compound	space group	case	method	result
Y5Sn3	No. 193	Sb_Sn, 1 in 12	r2SCAN+SOC	average DOS within approximately ±0.4 eV of the Fermi level 0.604 states/eV per atom
Hg2SiS4	No. 82	neutral V_Si, 35-atom cell	DFT-PBEsol	average outward displacement of the defect's nearest neighbors -0.447 Å; maximum host-atom displacement 1.782 Å